Computed values

MgZn3Se4 in Pm-3m by SevenNet-0 (machine-learned potential) (remark: without LO-TO splitting) => highest Γ-point phonon frequency 225 cm^-1